Calculated properties

MgNi₈ in #139, at the lattice parameters of Ni₈Al / PBEsol / magnetic moment: 0.4 μB per atom
Co₆FePt₇ in #12, (001) in-plane biaxial strain of +3% / LDA / magnetic moment: 1.2 μB per atom
Br₂Cr₂OSe in #59, at 1 GPa / rVV10 / magnetic moment: 1.0 μB per atom
UMo6S8 in R-3, +3% biaxial strain in the (10-10) plane, other dimensions held / PBEsol / magnetic moment: 0.1 μB per atom
Eu2PBr in R-3m / r2SCAN / magnetic moment: 3.5 μB per atom
Ag₂IrMn₃ in #6, (001) in-plane biaxial strain of -2% / HSE06 / magnetic moment: 0.7 μB per atom
N₅Ti₂V₃ in #187 / mTASK / magnetic moment: 0.2 μB per atom
D03 GeMn₃ / PBEsol (remark: doubtful) / magnetic moment: 0.3 μB per atom; vs experimental value: GeMn3 (D0_22, I4/mmm): saturation moment per atom 0.23 μB (298 K, composition Mn3.4Ge)
Li2MnTeO6 in R3, spins 120° spiral / PBEsol+U / magnetic moment: 0.0 μB per atom
Fe2Co2Al3Si in P4/mmm, +2% uniaxial strain along [001] / PBEsol (remark: doubtful) / magnetic moment: 0.1 μB per atom
Mo₃Se₄ in #166 / rVV10 (remark: not the ground state) / magnetic moment: 1.1 μB per atom
Ga₃Mn₂ in #164, FM ordering / BEEF-vdW / magnetic moment: 0.7 μB per atom